Computed values

Calculations on P diffusion along the Σ3(111)[1-10] symmetric tilt GB in fcc Cu with GGA-PBEsol (remark: the same calculation in r2SCAN missed its lab check) yield a segregation energy from its most stable site in bulk Cu (negative if bound) of -0.03 eV.